ωB97M-V//PBE0-D3(BJ) predicts that gaseous NbF has a ground-state spin multiplicity of 5.